DFT results

- RbLiHgTe2 in I-4m2: HSE06 average electron effective mass 0.15 m_0